Relaxed structures from a DFT study of interstitial N at the threading edge (a-type) dislocation in AlN (P63mc)

They can include metastable forms and reference structures, such as a clean host or a free molecule. Learned potentials proposed many of the starting structures, and made any amorphous part.

The defect in the dipole's cell (Al340N341, charge -1), relaxed in r2SCAN:
681
Lattice="26.4386 0 -0.0002 1.6211 26.9622 -0.0001 0 0 9.9566" pbc="T T T"
Al 23.561 18.902 0.024
Al 26.346 19.284 0.005
Al 2.873 19.487 0.002
Al 24.197 21.857 0.045
N 8.995 9.055 1.824
N 22.23 16.18 1.826
N 21.032 19.164 1.85
N 18.081 19.389 1.847
N 20.079 21.964 1.847
N 22.17 0.147 1.901
N 18.898 0.198 1.898
N 25.471 0.242 1.902
N 2.358 0.41 1.9
N 15.569 0.385 1.895
N 5.679 0.584 1.9
N 12.255 0.571 1.897
N 8.969 0.662 1.899
N 20.557 2.818 1.896
N 23.791 2.82 1.897
N 0.625 2.919 1.899
N 17.307 2.907 1.897
N 3.941 3.088 1.9
N 14.002 3.087 1.898
N 7.301 3.297 1.902
N 10.65 3.3 1.902
N 19 5.518 1.893
N 22.18 5.471 1.893
N 25.368 5.506 1.896
N 2.155 5.628 1.901
N 15.792 5.644 1.898
N 5.448 5.845 1.908
N 12.507 5.867 1.907
N 8.984 6.244 1.934
N 20.662 8.181 1.884
N 23.727 8.168 1.885
N 17.62 8.289 1.883
N 26.782 8.254 1.887
N 3.345 8.441 1.885
N 14.637 8.478 1.881
N 6.224 8.73 1.861
N 11.769 8.759 1.857
N 22.203 10.867 1.874
N 25.192 10.912 1.878
N 19.223 10.956 1.873
N 1.701 11.095 1.883
N 16.29 11.157 1.877
N 4.604 11.351 1.877
N 13.387 11.388 1.871
N 7.497 11.608 1.862
N 10.491 11.62 1.859
N 20.736 13.601 1.86
N 23.693 13.559 1.865
N 26.613 13.746 1.879
N 17.834 13.842 1.871
N 3.076 14.002 1.883
N 14.918 14.054 1.871
N 6.001 14.222 1.876
N 11.989 14.243 1.87
N 8.994 14.303 1.871
N 25.111 16.368 1.871
N 19.375 16.518 1.862
N 1.55 16.66 1.887
N 16.451 16.73 1.864
N 4.488 16.864 1.884
N 13.501 16.897 1.871
N 7.483 16.972 1.88
N 10.502 16.982 1.876
N 23.607 18.947 1.872
N 26.376 19.304 1.889
N 2.888 19.498 1.888
N 15.092 19.546 1.87
N 5.916 19.619 1.886
N 12.051 19.644 1.878
N 8.983 19.67 1.883
N 24.089 21.79 1.947
N 27.393 22.032 1.907
N 16.892 22.131 1.872
N 4.183 22.2 1.897
N 7.376 22.301 1.892
N 10.549 22.325 1.887
N 13.716 22.266 1.882
N 22.144 24.419 1.903
N 25.505 24.516 1.909
N 2.408 24.707 1.902
N 18.744 24.659 1.888
N 15.446 24.832 1.889
N 5.702 24.87 1.898
N 12.192 24.949 1.892
N 8.957 24.962 1.895
Al 19.49 18.347 2.442
Al 22.634 20.48 2.425
Al 18.482 21.172 2.397
Al 20.374 23.667 2.428
Al 18.919 2.002 2.474
Al 22.17 1.954 2.476
Al 25.443 2.039 2.479
Al 2.313 2.2 2.479
Al 15.621 2.175 2.474
Al 5.65 2.385 2.478
Al 12.296 2.374 2.475
Al 8.976 2.474 2.477
Al 20.58 4.615 2.478
Al 23.779 4.617 2.479
Al 0.565 4.71 2.482
Al 17.371 4.703 2.478
Al 3.838 4.873 2.484
Al 14.111 4.876 2.481
Al 7.196 5.084 2.504
Al 10.756 5.092 2.5
Al 19.106 7.313 2.48
Al 22.189 7.266 2.481
Al 25.281 7.301 2.483
Al 1.913 7.418 2.487
Al 16.056 7.438 2.482
Al 4.915 7.609 2.489
Al 13.073 7.632 2.485
Al 7.747 7.916 2.493
Al 10.258 7.936 2.495
Al 20.689 9.973 2.478
Al 23.709 9.958 2.481
Al 26.717 10.047 2.484
Al 17.698 10.086 2.478
Al 3.236 10.238 2.484
Al 14.759 10.281 2.477
Al 6.136 10.507 2.479
Al 11.862 10.534 2.475
Al 8.998 10.754 2.475
Al 22.203 12.647 2.473
Al 19.225 12.744 2.472
Al 25.196 12.693 2.481
Al 1.696 12.889 2.483
Al 16.312 12.963 2.471
Al 4.603 13.14 2.482
Al 13.399 13.179 2.473
Al 7.516 13.36 2.482
Al 10.48 13.371 2.479
Al 23.707 15.32 2.473
Al 20.721 15.372 2.462
Al 26.623 15.53 2.485
Al 17.85 15.651 2.463
Al 3.077 15.797 2.485
Al 14.932 15.852 2.468
Al 6.012 15.997 2.484
Al 11.984 16.02 2.475
Al 8.996 16.074 2.48
Al 22.231 17.897 2.452
Al 25.075 18.135 2.495
Al 1.47 18.457 2.489
Al 16.55 18.531 2.457
Al 4.433 18.649 2.485
Al 13.551 18.685 2.469
Al 7.462 18.754 2.48
Al 10.514 18.765 2.475
Al 25.844 21.038 2.491
Al 2.622 21.269 2.48
Al 15.275 21.332 2.453
Al 5.807 21.401 2.477
Al 12.12 21.431 2.468
Al 8.97 21.455 2.474
Al 23.848 23.592 2.484
Al 27.225 23.811 2.479
Al 17.059 23.912 2.451
Al 4.092 23.984 2.477
Al 7.349 24.09 2.475
Al 10.572 24.115 2.472
Al 13.796 24.054 2.465
Al 22.143 26.247 2.469
Al 25.456 26.319 2.478
Al 18.815 26.436 2.463
Al 2.35 26.494 2.479
Al 15.501 26.624 2.467
Al 5.671 26.661 2.476
Al 12.218 26.748 2.471
Al 8.958 26.76 2.474
N 7.714 7.83 4.346
N 10.287 7.841 4.346
N 8.998 10.723 4.333
N 20.705 15.335 4.34
N 23.72 15.289 4.348
N 22.23 17.841 4.305
N 19.467 18.304 4.328
N 18.421 21.155 4.328
N 18.916 2.031 4.386
N 22.172 1.977 4.388
N 25.446 2.064 4.388
N 2.316 2.23 4.389
N 15.617 2.208 4.385
N 5.655 2.413 4.393
N 12.29 2.403 4.39
N 8.975 2.498 4.392
N 20.582 4.629 4.382
N 23.78 4.632 4.383
N 0.563 4.728 4.385
N 17.374 4.72 4.383
N 3.835 4.896 4.39
N 14.114 4.897 4.387
N 7.214 5.119 4.396
N 10.74 5.124 4.396
N 19.111 7.31 4.372
N 22.191 7.266 4.374
N 25.278 7.3 4.375
N 1.901 7.411 4.374
N 16.07 7.427 4.37
N 4.884 7.585 4.368
N 13.104 7.605 4.365
N 23.712 9.947 4.369
N 20.686 9.96 4.366
N 26.725 10.032 4.371
N 17.691 10.067 4.365
N 3.242 10.218 4.371
N 14.754 10.258 4.366
N 6.141 10.478 4.36
N 11.858 10.503 4.356
N 22.202 12.627 4.358
N 19.209 12.718 4.356
N 25.21 12.672 4.365
N 1.712 12.868 4.372
N 16.297 12.937 4.362
N 4.618 13.118 4.369
N 13.384 13.154 4.361
N 7.525 13.339 4.357
N 10.472 13.35 4.354
N 26.635 15.511 4.37
N 17.835 15.622 4.352
N 3.089 15.776 4.374
N 14.917 15.829 4.359
N 6.02 15.981 4.369
N 11.973 16.003 4.361
N 8.995 16.061 4.364
N 25.064 18.117 4.362
N 1.463 18.437 4.38
N 16.539 18.511 4.353
N 4.431 18.64 4.378
N 7.461 18.749 4.374
N 13.543 18.673 4.364
N 10.509 18.759 4.369
N 22.605 20.545 4.357
N 25.818 21.045 4.415
N 2.611 21.277 4.395
N 15.263 21.333 4.365
N 5.802 21.41 4.385
N 12.116 21.436 4.374
N 8.966 21.462 4.379
N 23.837 23.617 4.406
N 20.376 23.757 4.355
N 27.221 23.836 4.395
N 17.05 23.94 4.375
N 4.091 24.007 4.39
N 7.349 24.109 4.385
N 10.57 24.131 4.381
N 13.79 24.073 4.377
N 22.142 26.281 4.392
N 25.457 26.345 4.394
N 2.353 26.525 4.391
N 18.81 26.483 4.379
N 5.675 26.69 4.39
N 15.493 26.656 4.383
N 8.959 26.783 4.387
N 12.214 26.772 4.385
Al 5.436 5.853 4.944
Al 12.524 5.872 4.94
Al 8.991 6.299 4.863
Al 8.997 8.996 4.945
Al 19.373 16.501 4.943
Al 18.102 19.375 4.95
Al 18.892 0.221 4.96
Al 22.165 0.166 4.963
Al 25.468 0.265 4.966
Al 2.357 0.437 4.967
Al 15.569 0.409 4.961
Al 5.68 0.607 4.964
Al 12.257 0.591 4.96
Al 8.971 0.679 4.961
Al 20.556 2.834 4.963
Al 23.791 2.838 4.965
Al 0.623 2.942 4.965
Al 17.307 2.926 4.961
Al 3.939 3.113 4.963
Al 14.004 3.109 4.959
Al 7.302 3.322 4.956
Al 10.651 3.323 4.954
Al 19.005 5.525 4.962
Al 22.18 5.48 4.964
Al 25.364 5.517 4.964
Al 2.144 5.639 4.961
Al 15.804 5.652 4.957
Al 20.662 8.179 4.966
Al 23.725 8.167 4.968
Al 26.779 8.25 4.97
Al 17.624 8.281 4.965
Al 3.339 8.428 4.97
Al 14.645 8.462 4.965
Al 6.228 8.696 4.96
Al 11.766 8.722 4.958
Al 19.216 10.944 4.964
Al 22.201 10.859 4.967
Al 25.197 10.903 4.971
Al 1.71 11.08 4.972
Al 16.282 11.14 4.962
Al 4.616 11.329 4.969
Al 13.378 11.366 4.963
Al 7.51 11.58 4.965
Al 10.482 11.592 4.963
Al 23.696 13.546 4.97
Al 20.725 13.587 4.961
Al 26.622 13.733 4.972
Al 17.823 13.826 4.955
Al 3.09 13.983 4.972
Al 14.907 14.035 4.96
Al 6.015 14.203 4.97
Al 11.978 14.225 4.964
Al 8.996 14.288 4.966
Al 22.222 16.163 4.961
Al 25.102 16.358 4.975
Al 1.552 16.642 4.976
Al 16.449 16.715 4.955
Al 4.493 16.849 4.975
Al 13.498 16.883 4.962
Al 7.486 16.963 4.971
Al 10.501 16.973 4.967
Al 23.537 18.942 4.961
Al 21.047 19.081 4.953
Al 26.335 19.28 4.993
Al 2.866 19.486 4.982
Al 15.103 19.537 4.957
Al 5.909 19.616 4.975
Al 12.056 19.641 4.964
Al 8.983 19.669 4.969
Al 23.996 21.775 4.969
Al 27.364 22.042 4.979
Al 16.889 22.14 4.954
Al 19.909 22.08 5.004
Al 4.171 22.212 4.973
Al 7.373 22.312 4.969
Al 10.552 22.333 4.964
Al 13.722 22.273 4.959
Al 22.126 24.444 4.964
Al 25.488 24.529 4.971
Al 2.399 24.729 4.97
Al 18.74 24.694 4.964
Al 15.45 24.85 4.958
Al 5.7 24.89 4.968
Al 8.959 24.978 4.964
Al 12.196 24.964 4.961
N 6.224 8.73 6.839
N 11.769 8.759 6.836
N 8.995 9.055 6.802
N 13.387 11.388 6.849
N 7.497 11.608 6.84
N 10.49 11.62 6.838
N 20.735 13.601 6.839
N 23.691 13.561 6.845
N 17.832 13.839 6.847
N 14.917 14.054 6.85
N 11.988 14.243 6.848
N 8.993 14.303 6.85
N 22.226 16.182 6.818
N 19.366 16.51 6.83
N 16.447 16.729 6.843
N 13.499 16.897 6.849
N 23.573 18.989 6.824
N 20.993 19.137 6.785
N 18.066 19.39 6.828
N 15.085 19.546 6.845
N 19.977 22.006 6.777
N 22.167 0.146 6.879
N 18.895 0.2 6.876
N 25.469 0.24 6.879
N 2.357 0.409 6.878
N 15.567 0.388 6.874
N 5.678 0.584 6.878
N 12.255 0.572 6.875
N 8.968 0.662 6.878
N 20.556 2.819 6.874
N 23.791 2.82 6.876
N 0.624 2.918 6.877
N 17.307 2.908 6.875
N 3.941 3.087 6.879
N 14.001 3.089 6.876
N 7.301 3.297 6.88
N 10.649 3.301 6.88
N 19 5.518 6.872
N 22.18 5.471 6.871
N 25.368 5.506 6.874
N 2.154 5.628 6.879
N 15.792 5.644 6.877
N 5.448 5.845 6.886
N 12.507 5.867 6.885
N 8.984 6.244 6.913
N 20.662 8.181 6.862
N 23.727 8.168 6.864
N 17.62 8.288 6.862
N 26.782 8.254 6.865
N 3.345 8.441 6.863
N 14.637 8.478 6.859
N 22.203 10.867 6.853
N 25.192 10.913 6.857
N 19.223 10.956 6.852
N 1.7 11.096 6.861
N 16.289 11.156 6.854
N 4.604 11.351 6.856
N 26.61 13.75 6.858
N 3.075 14.003 6.861
N 6 14.222 6.854
N 25.102 16.378 6.85
N 1.547 16.661 6.865
N 4.486 16.864 6.862
N 7.482 16.972 6.858
N 10.501 16.982 6.854
N 26.363 19.305 6.872
N 2.88 19.496 6.867
N 5.913 19.619 6.865
N 12.048 19.645 6.855
N 8.981 19.67 6.861
N 24.013 21.78 6.879
N 27.376 22.03 6.881
N 16.874 22.131 6.852
N 4.178 22.199 6.874
N 7.374 22.301 6.87
N 10.547 22.325 6.866
N 13.71 22.266 6.86
N 22.129 24.417 6.884
N 25.497 24.508 6.887
N 2.405 24.704 6.88
N 18.736 24.672 6.869
N 15.443 24.834 6.866
N 5.701 24.869 6.876
N 12.191 24.95 6.87
N 8.956 24.962 6.873
Al 19.224 12.744 7.45
Al 16.311 12.961 7.449
Al 20.714 15.373 7.441
Al 17.845 15.646 7.44
Al 14.928 15.851 7.447
Al 22.214 17.915 7.412
Al 19.469 18.334 7.417
Al 16.537 18.529 7.437
Al 13.546 18.684 7.447
Al 25.805 21.043 7.444
Al 18.45 21.163 7.423
Al 15.264 21.33 7.439
Al 12.117 21.431 7.447
Al 23.839 23.577 7.449
Al 20.364 23.672 7.438
Al 17.053 23.913 7.435
Al 10.572 24.115 7.45
Al 13.794 24.055 7.444
Al 22.14 26.246 7.449
Al 15.5 26.625 7.448
Al 12.217 26.748 7.45
Al 18.918 2.003 7.453
Al 22.169 1.952 7.454
Al 25.442 2.038 7.456
Al 2.313 2.2 7.457
Al 15.62 2.177 7.454
Al 5.65 2.384 7.457
Al 12.296 2.374 7.454
Al 8.976 2.474 7.455
Al 20.58 4.615 7.456
Al 23.778 4.616 7.458
Al 0.565 4.71 7.46
Al 17.371 4.704 7.456
Al 3.838 4.873 7.462
Al 14.11 4.877 7.459
Al 7.196 5.084 7.482
Al 10.756 5.092 7.478
Al 19.106 7.313 7.459
Al 22.189 7.266 7.459
Al 25.281 7.301 7.462
Al 1.913 7.418 7.465
Al 16.056 7.438 7.461
Al 4.915 7.609 7.467
Al 13.072 7.632 7.463
Al 7.747 7.916 7.471
Al 10.257 7.935 7.473
Al 20.689 9.973 7.456
Al 23.709 9.958 7.459
Al 26.717 10.047 7.463
Al 17.697 10.086 7.456
Al 3.235 10.239 7.462
Al 14.759 10.281 7.455
Al 6.136 10.507 7.457
Al 11.862 10.534 7.454
Al 8.997 10.754 7.454
Al 22.202 12.647 7.452
Al 25.195 12.694 7.46
Al 1.693 12.891 7.461
Al 4.602 13.14 7.46
Al 13.398 13.178 7.452
Al 7.516 13.36 7.46
Al 10.479 13.371 7.457
Al 23.705 15.323 7.455
Al 26.617 15.537 7.461
Al 3.074 15.798 7.463
Al 6.011 15.997 7.462
Al 11.982 16.019 7.454
Al 8.995 16.074 7.458
Al 25.04 18.155 7.461
Al 1.459 18.457 7.468
Al 4.429 18.65 7.462
Al 7.46 18.754 7.458
Al 10.511 18.765 7.453
Al 22.543 20.5 7.513
Al 2.613 21.269 7.453
Al 5.804 21.401 7.454
Al 8.968 21.455 7.452
Al 27.221 23.809 7.455
Al 4.09 23.983 7.455
Al 7.348 24.09 7.453
Al 25.454 26.315 7.451
Al 18.812 26.442 7.453
Al 2.349 26.492 7.455
Al 5.67 26.661 7.454
Al 8.958 26.76 7.452
N 21.463 20.746 9.171
N 16.07 7.426 9.349
N 4.885 7.586 9.346
N 13.104 7.604 9.343
N 7.714 7.83 9.324
N 10.287 7.84 9.324
N 23.712 9.948 9.347
N 20.687 9.96 9.344
N 26.724 10.034 9.349
N 17.691 10.066 9.344
N 3.243 10.218 9.349
N 14.753 10.256 9.344
N 6.141 10.478 9.338
N 11.857 10.502 9.334
N 8.998 10.723 9.311
N 22.202 12.63 9.336
N 19.209 12.718 9.335
N 25.207 12.677 9.343
N 1.713 12.867 9.349
N 16.292 12.93 9.34
N 4.618 13.117 9.347
N 13.383 13.153 9.34
N 7.525 13.339 9.335
N 10.471 13.35 9.333
N 20.701 15.34 9.318
N 23.713 15.303 9.328
N 26.639 15.508 9.346
N 17.82 15.603 9.33
N 14.911 15.827 9.338
N 6.021 15.981 9.347
N 11.971 16.003 9.34
N 8.995 16.061 9.342
N 22.204 17.897 9.285
N 25.075 18.111 9.334
N 19.404 18.245 9.307
N 16.518 18.507 9.33
N 13.537 18.674 9.342
N 10.508 18.759 9.348
N 18.443 21.151 9.337
N 15.268 21.334 9.349
N 18.916 2.028 9.365
N 22.173 1.98 9.366
N 25.448 2.07 9.366
N 2.317 2.232 9.367
N 15.618 2.203 9.365
N 5.655 2.414 9.371
N 12.29 2.402 9.369
N 8.976 2.498 9.37
N 20.581 4.629 9.36
N 23.78 4.633 9.361
N 0.564 4.73 9.363
N 17.374 4.718 9.361
N 3.836 4.897 9.368
N 14.114 4.896 9.366
N 7.214 5.119 9.374
N 10.741 5.123 9.374
N 19.111 7.31 9.351
N 22.191 7.266 9.352
N 25.278 7.301 9.353
N 1.901 7.412 9.352
N 3.091 15.776 9.353
N 1.47 18.437 9.358
N 4.435 18.639 9.356
N 7.462 18.749 9.352
N 23.008 20.594 9.411
N 25.88 21.063 9.381
N 2.628 21.278 9.369
N 5.807 21.41 9.363
N 12.117 21.437 9.353
N 8.968 21.463 9.357
N 23.877 23.64 9.384
N 20.392 23.738 9.355
N 27.233 23.845 9.374
N 17.053 23.938 9.352
N 4.096 24.009 9.368
N 7.35 24.11 9.363
N 10.571 24.132 9.359
N 13.792 24.074 9.356
N 22.148 26.284 9.37
N 25.466 26.361 9.368
N 2.356 26.53 9.368
N 18.814 26.468 9.366
N 5.676 26.692 9.368
N 15.494 26.653 9.362
N 8.96 26.784 9.365
N 12.214 26.771 9.363
Al 8.99 6.299 9.842
Al 18.892 0.215 9.938
Al 22.168 0.17 9.941
Al 25.473 0.273 9.944
Al 2.359 0.44 9.945
Al 15.574 0.399 9.939
Al 5.681 0.608 9.942
Al 12.259 0.589 9.938
Al 8.971 0.679 9.939
Al 20.555 2.833 9.941
Al 23.791 2.84 9.943
Al 0.625 2.944 9.943
Al 17.307 2.924 9.939
Al 3.94 3.114 9.941
Al 14.006 3.106 9.938
Al 7.302 3.323 9.934
Al 10.652 3.322 9.932
Al 19.005 5.525 9.94
Al 22.18 5.48 9.942
Al 25.364 5.518 9.942
Al 2.144 5.641 9.939
Al 15.804 5.651 9.935
Al 5.436 5.853 9.922
Al 12.524 5.871 9.919
Al 20.662 8.179 9.944
Al 23.725 8.168 9.946
Al 17.624 8.28 9.943
Al 26.779 8.251 9.948
Al 3.339 8.428 9.948
Al 14.644 8.461 9.943
Al 6.228 8.697 9.938
Al 11.766 8.721 9.936
Al 8.997 8.996 9.923
Al 19.216 10.944 9.943
Al 22.201 10.861 9.945
Al 25.196 10.905 9.949
Al 1.71 11.08 9.95
Al 16.28 11.136 9.941
Al 4.616 11.329 9.947
Al 13.377 11.365 9.941
Al 7.51 11.58 9.944
Al 10.482 11.592 9.942
Al 20.726 13.59 9.939
Al 23.693 13.555 9.947
Al 17.817 13.816 9.935
Al 3.091 13.982 9.95
Al 14.905 14.034 9.938
Al 6.015 14.203 9.949
Al 11.978 14.225 9.943
Al 8.996 14.288 9.945
Al 22.213 16.193 9.925
Al 19.35 16.477 9.927
Al 16.444 16.712 9.931
Al 13.495 16.884 9.94
Al 7.486 16.963 9.949
Al 10.5 16.973 9.945
Al 20.931 19.078 9.926
Al 18.082 19.372 9.919
Al 15.096 19.539 9.937
Al 12.054 19.642 9.943
Al 8.983 19.669 9.948
Al 20.165 21.92 9.947
Al 16.923 22.134 9.927
Al 7.376 22.313 9.947
Al 10.553 22.333 9.943
Al 13.727 22.273 9.937
Al 22.133 24.443 9.936
Al 25.508 24.559 9.947
Al 2.407 24.736 9.949
Al 18.766 24.65 9.936
Al 15.457 24.844 9.935
Al 5.703 24.892 9.946
Al 8.96 24.978 9.943
Al 12.197 24.963 9.939
Al 26.624 13.731 9.951
Al 25.11 16.354 9.951
Al 1.554 16.641 9.954
Al 4.494 16.849 9.953
Al 5.911 19.616 9.953
Al 27.402 22.05 9.955
Al 4.181 22.214 9.951
